{"compound": "wurtzite Al0.67Sc0.33N doped with 16.7% Ga on the cation sites", "system": "stress-free, Al24Sc16Ga8N48 SQS supercell, one configuration, monodomain", "method": "r²SCAN+rVV10", "remark": "this method missed its lab check", "piezoelectric constant d33 [pm/V]": 19.5, "piezoelectric constant d31 [pm/V]": -7.2, "piezoelectric constant d15 [pm/V]": -2.6, "piezoelectric constant d33,f of a clamped film (along c) [pm/V]": 10.79}
{"compound": "wurtzite GaN doped with 50% Gd on the cation sites", "system": "stress-free, Ga24Gd24N48 SQS supercell, one configuration, monodomain", "method": "r²SCAN+rVV10", "remark": "this method missed its lab check; uncertain, as one strain is very soft", "piezoelectric constant d33 [pm/V]": 36.4, "piezoelectric constant d31 [pm/V]": -17.6, "piezoelectric constant d15 [pm/V]": -2.2}
{"compound": "wurtzite GaN with Zn on 8.33% of the cation sites and Ti on 8.33% of the cation sites", "system": "stress-free, one quasi-random Ga40Zn4Ti4N48 cell, single domain", "method": "r²SCAN+rVV10", "remark": "this method missed its lab check", "piezoelectric constant d33 [pm/V]": 3.5, "piezoelectric constant d31 [pm/V]": -1.7, "piezoelectric constant d15 [pm/V]": -2.9, "piezoelectric constant d33,f of a clamped film (along c) [pm/V]": 2.54}
{"compound": "tellurium-doped ZrO2 in the polar Pca2_1 phase, Te on 12.5% of cation sites", "system": "fully relaxed, one Zr28Te4O64 special quasirandom structure (SQS), single-domain, x_1 along the long axis and x_3 along P, with P referenced to fluorite", "method": "LDA", "remark": "not checked against measurements", "piezoelectric constant d33 [pm/V]": -1.7, "piezoelectric constant d31 [pm/V]": -1.9, "piezoelectric constant d32 [pm/V]": -2.1, "piezoelectric constant d15 [pm/V]": -3.6, "piezoelectric constant d24 [pm/V]": 7.7, "piezoelectric constant d33,f of a clamped film (along c) [pm/V]": -3.19}
{"compound": "wurtzite ZnO with Cd on 25% of the cation sites", "system": "stress-free, one quasi-random Zn36Cd12O48 cell, single domain", "method": "r²SCAN+rVV10", "remark": "this method missed its lab check", "piezoelectric constant d33 [pm/V]": 19.0, "piezoelectric constant d31 [pm/V]": -9.1, "piezoelectric constant d15 [pm/V]": -18.2, "piezoelectric constant d33,f of a clamped film (along c) [pm/V]": 7.90}
{"compound": "w-GaN:(Zn,O) with Zn substituting 4.17% of cations and O substituting 4.17% of anions", "system": "stress-free, Ga46Zn2N46O2 SQS supercell, one configuration, monodomain", "method": "HSE06", "remark": "the same calculation in r2SCAN+rVV10 missed its lab check", "piezoelectric constant d33 [pm/V]": 2.7, "piezoelectric constant d31 [pm/V]": -1.4, "piezoelectric constant d15 [pm/V]": -3.0, "piezoelectric constant d33,f of a clamped film (along c) [pm/V]": 2.02}
{"compound": "wurtzite Zn0.67Mg0.33O doped with 16.7% Be on the cation sites", "system": "stress-free, Zn24Mg16Be8O48 SQS supercell, one configuration, monodomain", "method": "r²SCAN+rVV10", "remark": "this method missed its lab check", "piezoelectric constant d33 [pm/V]": 13.3, "piezoelectric constant d31 [pm/V]": -6.1, "piezoelectric constant d15 [pm/V]": -8.5, "piezoelectric constant d33,f of a clamped film (along c) [pm/V]": 6.86}
{"compound": "wurtzite AlN with Mg and Hf substituting for 12.5% and 12.5% of all cations, respectively, and occupying entire [0001] cation columns", "system": "variable-cell relaxation to zero stress, Al36Mg6Hf6N48 supercell, single-domain state", "method": "r²SCAN+rVV10", "remark": "this method missed its lab check", "piezoelectric constant d33 [pm/V]": 10.3, "piezoelectric constant d31 [pm/V]": -4.0, "piezoelectric constant d15 [pm/V]": -2.5, "piezoelectric constant d33,f of a clamped film (along c) [pm/V]": 7.08}